{"formula": "Nb5Ge", "sg": "Cmmm", "case": "(010) surface, 13.5 Å film", "xc": "HSE06", "density of states within about 0.2 eV of the Fermi energy [states/eV per atom]": 0.739}